DFT results

| Formula | Symmetry | System | Functional | Remark | Result |
|---|---|---|---|---|---|
| orthorhombic ordered Cd$_{0.4}$Zn$_{0.6}$S$_{0.4}$Se$_{0.6}$ | Imm2 | - | B3LYP | - | calculated E$_g$ 2.05 eV |
| cubic TiMn$_4$In | F$\bar{4}$3m | - | DFT-r2SCAN | doubtful | total magnetic moment per atom 2.15 μB/atom |
| cubic CoNi$_3$Se$_4$ | P$\bar{4}$3m | -1.5% biaxial strain in (110), no Poisson relaxation | DFT-PBEsol | - | density of electronic states g(E) within roughly 0.2 eV on either side of the Fermi level 0.784 states/eV per atom; spin polarization near the Fermi level 28.00 %; maximum spin magnetic moment on a single atom 0.924 μB; orbital moment m$_{orb}$ of the most strongly magnetic element 0.034 μB; strain energy per atom 2.838 meV/atom; average in-plane stress (tensile positive) -1.678 GPa |
| tetragonal AuIn$_5$S$_4$Se$_4$ | P$\bar{4}$2m | - | DFT-r2SCAN | - | mean atomic volume 27.0 A^3/atom |
| cubic MnGa$_4$ | Im$\bar{3}$m | shear strain of +1.5% between the [110] and [001] directions | DFT-HSE06 | not the ground state | total magnetic moment per atom 0.20 μB/atom |
| tetragonal Zr$_4$GaSi | I422 | at p = 3 GPa | optPBE-vdW | - | density of electronic states g(E) within roughly 0.2 eV on either side of the Fermi level 0.761 states/eV per atom |
| tetragonal Ta$_3$As$_4$ | I4/mmm | - | DFT-r2SCAN | - | density of electronic states g(E) within roughly 0.2 eV on either side of the Fermi level 0.341 states/eV per atom |
| rhombohedral Ga$_4$Al$_3$P$_3$Sb$_4$ | R3m | biaxially strained by +1.6% in the (0001) plane | DFT-r2SCAN | - | unit-cell parameter a 4.214 Å; c 70.70 Å; crystal density 4.306 g/cm3; mean nearest-neighbour (NN) spacing 2.489 Å; shortest center-to-vertex distance in the Sb coordination polyhedron 2.610 Å; distance from antimony to the furthest atom in its first coordination sphere 2.675 Å |